Computed values

r2SCAN run on BaRhIn3Sn (#51) finished: electrons per atom (filled shells, In 5p) = 2.1, band centre from the Fermi level (filled shells, In 5p) = -3.07 eV, electrons per atom (filled shells, Sn 5s) = 1.4, band centre from the Fermi level (filled shells, Sn 5s) = -7.38 eV, electrons per atom (filled shells, Sn 5p) = 2.7, band centre from the Fermi level (filled shells, Sn 5p) = -3.17 eV
HSE06 run on U2ClF6 (#12) finished: calculated band gap = 0.20 eV
r2SCAN run on Sc4AgAu2Ga (#166) finished: unscreened plasma energy of free electrons = 4.62 eV, least unscreened plasma energy over polarisations = 4.45 eV, lowest plasmon = 12.30 eV, sunlight absorbed by an opaque piece = 47 %, daylight through a 10 nm film = 39 %, width of hyperbolic range = 0.00 eV
r2SCAN run on La2Pt12Ga7 (#174) finished: states at the Fermi level per eV per atom of its element (La 5d) = 0.49, states at the Fermi level per eV per atom of its element (La 4f) = 0.064, states at the Fermi level per eV per atom of its element (Pt 5d) = 0.26, states at the Fermi level per eV per atom of its element (Ga 4s) = 0.064, states at the Fermi level per eV per atom of its element (Ga 4p) = 0.27
r2SCAN run on D022-MgAl3 finished: mean Bader basin volume (Mg) = 5.9 Å³, mean Bader basin volume (Al) = 21.1 Å³
r²SCAN + spin-orbit coupling run on Li6SeO6 (#148) finished: valence spin splitting = 0.00 meV, valence spin splitting coefficient α = 0.00 eV Å, conduction spin splitting = 0.00 meV, conduction spin splitting coefficient α = 0.00 eV Å
r2SCAN run on GdMgPt (#189) finished: shear modulus = 27.7 GPa, Young's modulus = 75.3 GPa, Poisson ratio = 0.36, density = 9.66 g/cm³, hydrostatic bulk modulus = 88.4 GPa, universal anisotropy index = 0.56
r²SCAN+rVV10 run on C20H14ClNO3 (#2) finished: nearest neighbours (H–O) = 1.00 Å, nearest neighbours (H–N) = 1.01 Å, nearest neighbours (C–H) = 1.08 Å, nearest neighbours (C–O) = 1.24 Å, nearest neighbours (C–N) = 1.37 Å, nearest neighbours (C–C) = 1.38 Å
r²SCAN+rVV10 run on NiSnSe4 (#12) finished: plasma frequency = 1.02 eV, rms Fermi velocity = 2.95 ×10⁵ m/s, resistivity times mean free path = 166 ×10⁻¹⁶ Ω m², lowest plasma frequency = 0.85 eV, highest plasma frequency = 1.24 eV, resistivity times mean free path along best axis = 122 ×10⁻¹⁶ Ω m²
r²SCAN+U run on CuPdPt2O6 (#65) finished: magnetic moment = 0.00 μB per atom
r²SCAN+U run on Ca2CoTeO6 (P21/c) finished: distance to the next valence band of its spin = 0.01 eV
r2SCAN run on Sr2Pd3CuZn4 (#115) finished: electrons per atom (filled shells, Pd 4d) = 9.7, band centre from the Fermi level (filled shells, Pd 4d) = -3.09 eV, electrons per atom (filled shells, Cu 3d) = 9.9, band centre from the Fermi level (filled shells, Cu 3d) = -2.94 eV, electrons per atom (filled shells, Zn 3d) = 10, band centre from the Fermi level (filled shells, Zn 3d) = -7.35 eV
r²SCAN+rVV10 run on Cu2InAlTe4 (I-4) finished: electron mass (in the ab plane) = 0.18 m_e, electron mass (along c) = 0.24 m_e
r²SCAN+rVV10 run on NaLa2USe6 (#146) finished: energy above hull = 115 meV/atom, cohesive energy = 4.97 eV/atom, density = 5.53 g/cm³, formation energy with spin-orbit coupling = -1.804 eV/atom
r2SCAN run on AcCu2GeSi (I4mm) finished: absorption of a small sphere in water (400 to 700 nm) = 15 μm²/μm³, absorption of a small sphere in water (700 to 1350 nm) = 7.7 μm²/μm³
r2SCAN run on MgTa4Ir5 (#123) finished: electrons per atom (filled shells, Ta 5d) = 3.9, band centre from the Fermi level (filled shells, Ta 5d) = -3.16 eV, electrons per atom (filled shells, Ir 5d) = 8.0, band centre from the Fermi level (filled shells, Ir 5d) = -3.36 eV
r2SCAN run on Sr2Cu7 (#166) finished: reflectance (450 nm) = 54 %, reflectance (550 nm) = 57 %, reflectance (633 nm) = 69 %, reflectance (650 nm) = 71 %
r2SCAN run on Nb2Rh2Pd (#12) finished: interband ε2 (3 eV) = 25, interband ε2 (5 eV) = 10
r²SCAN+rVV10 run on Ni3PtSe8 (#166) finished: mean Bader charge (Ni) = 0.51 e, mean Bader charge (Pt) = 0.17 e, mean Bader charge (Se) = -0.21 e
r2SCAN run on Rh2Pd3Pt2 (P-1) finished: states at Fermi level with spin-orbit coupling = 1.22 per eV per atom
r2SCAN run on PdGaSn3 (#12) finished: permittivity at 633 nm (ε1) = -18, permittivity at 633 nm (ε2) = 34
r2SCAN run on LaCoAl (#62) finished: electrons per atom (filled shells, La 5d) = 2.5, band centre from the Fermi level (filled shells, La 5d) = -2.09 eV, electrons per atom (filled shells, La 4f) = 0.2, band centre from the Fermi level (filled shells, La 4f) = -1.17 eV, electrons per atom (filled shells, Co 3d) = 8.0, band centre from the Fermi level (filled shells, Co 3d) = -1.24 eV
r²SCAN+rVV10 run on Y6RhTe2 (#189) finished: magnetic moment = 0.10 μB per atom
r2SCAN run on La2RhSi (#38) finished: reflectance (450 nm) = 48 %, reflectance (550 nm) = 53 %, reflectance (633 nm) = 54 %, reflectance (650 nm) = 54 %